{"formula": "silicon (001)-2x1 passivated with chlorine except at the sites involved", "case": "reaction SbH3(g) → SbH2* + H* (dissociative adsorption) at the two atoms of one dimer (bare Si and bare Si), periodic cell with a 2.36 nm² cross section", "xc": "r2SCAN+rVV10", "remark": "not checked against measurements", "adsorption energy before reaction (negative if bound) [eV]": -1.13, "reaction energy (from the separated reactants to the product) [eV]": -2.83}
{"formula": "a-InGaZnO₄ obtained at a quenching rate of 270 K ps⁻¹", "case": "Ga atom (bonded to 5 O at 1.89 to 1.99 Å), defect-free, melt-quenched sample 6", "xc": "LAK on r2SCAN geometries", "remark": "such values missed their lab check; a learned potential made the glass; the sign means little, as η is near 1", "quadrupole coupling C_Q of ⁷¹Ga [MHz]": 11.3}
{"formula": "initially bare α-quartz SiO2(0001), closed by siloxane bridges, after replacing 7.0 O per nm² by 2 Cl each", "case": "1.44 nm² cell", "xc": "HSE06//r2SCAN+rVV10", "remark": "a rebuilt layer, which a real surface needn't reach", "shift of the vacuum level from the unmodified surface (against the potential deep in the slab) [eV]": 0.18}
{"formula": "gas-phase dissociation BCl2(NHMe)⁻ → BCl2 + NHMe⁻", "xc": "ωB97M-V//ωB97X-D3(BJ)", "remark": "not checked against measurements; the ion is at best metastable; a dipole-bound anion wouldn't show in this basis", "dissociation energy at 0 K [eV]": 4.56}
{"formula": "gas-phase ion-pair formation e⁻ + BCl2(NEtMe) → BCl2⁻ + NEtMe⁺ (rearranged) + e⁻", "xc": "ωB97M-V//ωB97X-D3(BJ)", "remark": "not checked against measurements", "thermochemical threshold energy at 0 K [eV]": 9.16}
{"formula": "iridium (100) substrate carrying an adsorbed layer of atomic aluminum", "case": "simulation cell of 1.19 nm² in the surface plane", "xc": "rev-vdW-DF2", "work function (11.8 per nm²) [eV]": 4.69, "mean Bader charge per adsorbate (11.8 per nm²) [e]": 1.29, "work function (13.4 per nm²) [eV]": 4.72, "mean Bader charge per adsorbate (13.4 per nm²) [e]": 1.16}
{"formula": "reaction ScCl* → Sc* + Cl* on Al/Sc-terminated Al3Sc(111) precovered with 12.1 N per nm²", "case": "simulation cell of 1.16 nm² in the surface plane", "xc": "harmonic transition-state theory on RPBE//rev-vdW-DF2", "remark": "the surface itself rearranges; the layer rearranges into a higher form than its reference, and a lower one may exist; the layer rearranges into a lower form than its reference; the layer has a lower arrangement that the search missed; the barrier may be too high, as the path starts above the reactants' lowest state; may include a further rebuilding of the surface", "log10 of the backward rate constant in s⁻¹ (300 °C, per site at unit coverages)": 3.1}
{"formula": "monoclinic ZrO₂", "sg": "P2₁/c", "case": "F–H complex (Fᵢ–Hᵢ), charge -1, spin 1/2, about C1 symmetry, nucleus: F with 3 Zr at 2.11 to 2.48 Å and 2 O at 2.26 to 2.27 Å, part of the defect, 3.43 Å from the atom with the most spin", "xc": "DD-PBE0 on HSE06 geometries", "remark": "this charge is never the stable one", "isotropic ¹⁹F hyperfine coupling a [MHz]": 4.97, "axial ¹⁹F hyperfine coupling b (A∥ = a + 2b) [MHz]": 3.04, "net spin on the atom (in its Voronoi cell) [electrons]": 0.004}
{"formula": "clean β-Si₃N₄(0001) surface", "case": "etch step *NH2 + *NH → *N + NH3(g) (NH3 forming from NH2 and a neighbouring NH; once the site has reacted with 3 HCl), lateral cell area of 1.50 nm²", "xc": "r2SCAN+rVV10", "remark": "not checked against measurements; the initial surface may have a lower form; the surface is metastable, as it has a lower form", "reaction energy (to the separated products) [eV]": 1.74, "reaction energy (to the adsorbed products, before desorption) [eV]": -0.38}
{"formula": "CoSi (3 0 1)", "sg": "P2₁3", "case": "outer planes as cut: Si/Si/Co/Co at depths of 0.0/0.1/0.4/0.6 Å", "xc": "r2SCAN+rVV10//rev-vdW-DF2", "remark": "not checked against measurements", "surface energy [J/m²]": 2.70}
{"formula": "Ru(0001), with a quarter layer of O in hcp hollows (2×2)", "case": "C atom (bonded to 3 H and N; 1.5 Å above the adsorbate-free surface's top heavy atom) of intact adsorbed Sn(NMe2)4, coverage 0.99 per nm²", "xc": "r2SCAN ΔSCF on r2SCAN+rVV10 geometries", "remark": "not checked against measurements; at best metastable, as a reacted form is lower; a bond of the surface opens", "core-level C 1s binding-energy shift (relative to C bonded to 3 H and N in gaseous Sn(NMe2)4, after adding the adsorbate-free surface's work function) [eV]": -1.08, "initial-state part of the C 1s shift (relative to C bonded to 3 H and N in gaseous Sn(NMe2)4, after adding the adsorbate-free surface's work function) [eV]": 1.46, "final-state (screening) part of the C 1s shift (relative to C bonded to 3 H and N in gaseous Sn(NMe2)4, after adding the adsorbate-free surface's work function) [eV]": -2.54}
{"formula": "additional molybdenum atom in the amorphous W₅₀Si₂₀N₃₀ matrix", "case": "seeded in the largest open-volume sites and relaxed, site-averaged", "xc": "DFT (r2SCAN)", "remark": "this method missed its lab check; a learned potential made the glass; the glass settled further at some sites; some hops end in hardly any well; single hops understate the barrier to diffusion", "barrier of the easiest single hop [eV]": 1.52, "solution energy at the easiest hop's saddle (against bulk Mo) [eV]": 1.90}
{"formula": "Mo(110) slab, initially bare, with Br surface coverage of 14.3 atoms per square nanometre", "case": "lateral cell area of 0.84 nm²", "xc": "r2SCAN+rVV10", "remark": "a rebuilt layer, which a real surface needn't reach", "mean Bader charge before the modification (lifted surface Mo bonded to 6 Br of the added atoms) [e]": -0.07, "mean Bader charge after the modification (lifted surface Mo bonded to 6 Br of the added atoms) [e]": 1.49}
{"formula": "4H-SiC", "sg": "P63mc", "case": "interstitial Rh, net spin 1 μB at charge +2 and 2 μB at charge +1", "xc": "hybrid DFT (HSE06)", "remark": "the spin is unsure; the carrier changes its orbital on the way; from an extrapolated curve; such barriers missed their lab check, and real ones can be far lower", "classical capture barrier from the configuration-coordinate curves (hole capture at charge +1) [eV]": 0.23}
{"formula": "In-Ga-Zn oxide (amorphous, 3:1:2 metal atomic ratio)", "case": "O atom (bonded to 2 In, 1 Ga and 1 Zn; to 1 In, 1 Ga and 2 Zn without the defect; 2.68 Å from the defect) at interstitial H (charge -1; as H on metal; nearest metals Ga at 1.6 Å, Zn at 2.1 Å, In at 3.1 Å, Zn at 3.2 Å and In at 3.3 Å)", "xc": "HSE06 on r2SCAN geometries", "remark": "such values missed their lab check; a learned potential made the glass; usually not the lowest form at this charge; includes a lasting rearrangement of the glass", "quadrupole coupling C_Q of ¹⁷O [MHz]": 2.19}
{"formula": "BaCuAs", "sg": "P63/mmc", "case": "r2SCAN structure", "xc": "LAK + Boltzmann transport with a constant mean free path", "remark": "not checked against measurements; without dispersion, so weakly bound layers or chains may lie too far apart; its Fermi surface is small, so slight doping could change this greatly; it has a gap, or nearly one, in some functional, so may be no metal", "transverse orbital magnetoresistance Δρ/ρ (averaged over three axes, with field times mean free path at 100 T nm) [%]": 4.0, "transverse orbital magnetoresistance Δρ/ρ (averaged over three axes, with field times mean free path at 1000 T nm) [%]": 260, "longitudinal orbital magnetoresistance Δρ/ρ (averaged over three axes, with field times mean free path at 100 T nm) [%]": 0.11, "longitudinal orbital magnetoresistance Δρ/ρ (averaged over three axes, with field times mean free path at 1000 T nm) [%]": 1.5}
{"formula": "gaseous HfF2(NH2)", "case": "name: amidodifluorohafnium", "xc": "binary-encounter-Bethe (BEB) theory on Hartree-Fock orbitals with an ωB97M-V threshold", "remark": "not checked against measurements; Hartree-Fock's electronic state may differ from DFT's", "total electron-impact ionization cross section at 50 eV [Å²]": 7.28, "total electron-impact ionization cross section at 70 eV [Å²]": 8.06, "total electron-impact ionization cross section at 100 eV [Å²]": 8.22, "total electron-impact ionization cross section at 200 eV [Å²]": 7.06, "total electron-impact ionization cross section at 500 eV [Å²]": 4.45, "total electron-impact ionization cross section at 1000 eV [Å²]": 2.78}
{"formula": "clean TiN(100)", "case": "reaction Ru(tmm)(CO)3 → Ru(tmm)(CO)2* + CO* (Ru(tmm)(CO)3 = tricarbonyl(trimethylenemethane)ruthenium) at a full inhibitor layer of 1-hexyne (bound by BuCCH → C6H9* + ½ H2; 5.6 per nm²), 10 Pa gas pressure, 1.78 nm² cell", "xc": "transition-state theory on optB88-vdW//r2SCAN+rVV10", "remark": "not checked against measurements; a higher saddle may lie on the way; a spectator ligand has slipped on or left its metal; an unconfirmed saddle; its electronic state is in doubt; the inhibitors move aside, over an unknown barrier; the product can fall back, so it assumes a further step that takes 1 s; with estimated vibrations", "log10 of the net rate per site in s⁻¹, ignoring competing reactions (150 °C)": -29.7, "log10 of the net rate per site in s⁻¹, ignoring competing reactions (250 °C)": -26.6, "log10 of the net rate per site in s⁻¹, ignoring competing reactions (350 °C)": -24.5}
{"formula": "the reaction CH3CH2CH3* → CH3CHCH3* + H* on Si/Ti-terminated C54-TiSi2(131) (axes a < b < c)", "xc": "harmonic transition-state theory on RPBE//rev-vdW-DF2", "log10 of the forward rate constant in s⁻¹ (200 °C)": 1.5, "log10 of the forward rate constant in s⁻¹ (300 °C)": 3.4, "log10 of the forward rate constant in s⁻¹ (400 °C)": 4.7, "log10 of the backward rate constant in s⁻¹ (300 °C, per site at unit coverages)": 8.9, "log10 of the reaction probability per collision from the gas (300 °C)": -12.4}
{"formula": "gas-phase dissociative ionization e⁻ + Rh(dmae)2 → Rh(dmae)⁺ + dmae + 2 e⁻", "case": "dmae: 2-dimethylaminoethoxo", "xc": "PBE0-D3(BJ)//ωB97X-D3(BJ)", "remark": "not checked against measurements", "thermochemical threshold energy at 0 K [eV]": 10.81}
{"formula": "β-Ga2O3 (C2/m) with Zr on 1.67% of the Ga sites (6.3×10²⁰ cm⁻³)", "case": "periodic array of neutral dopants, site beside 6 O, at the undoped r2SCAN lattice, no spin-orbit coupling", "xc": "LAK on r2SCAN geometries", "remark": "not checked against measurements", "mean energy of the Zr d level in the conduction band (above the valence band edge) [eV]": 5.22, "bottom of the Zr d level in the conduction band (above the valence band edge) [eV]": 4.95, "top of the Zr d level in the conduction band (above the valence band edge) [eV]": 5.38, "filling of the Zr d level in the conduction band [%]": 0.0, "share on Zr of the Zr d level in the conduction band [%]": 70}
{"formula": "zinc-blende GeSi", "sg": "F-43m", "case": "Al on Ge's site", "xc": "DD-RSH-CAM", "remark": "this method missed its lab check", "highest stable charge [e]": 0.00, "lowest stable charge [e]": -1}
{"formula": "pristine rutile SnO₂(110)", "case": "Hf atom (in Cl3Hf; bonded to 3 Cl, and to 3 O of the surface) of the adsorbed product of the step HfCl4 → HfCl3* + Cl*, at a coverage of 0.78/nm²", "xc": "HSE06 ΔSCF on r2SCAN+rVV10 geometries", "remark": "its lab check passed, but had no case like this; its calibration, in a metal, may not carry over; the product may have lower forms; less sure for a transition metal in a compound", "core-level Hf 4f7/2 binding energy (from the vacuum level of the adsorbate-free surface, calibrated to one measured line) [eV]": 23.63}
{"formula": "rocksalt-structured GaN with 12.5% of its cation sites taken by Ca and 12.5% by Hf", "case": "no applied stress, one SQS realization with cell contents Ga₃₆Ca₆Hf₆N₄₈", "xc": "r2SCAN+rVV10", "remark": "this method missed its lab check", "energy relative to the wurtzite phase [meV per formula unit]": 463.8}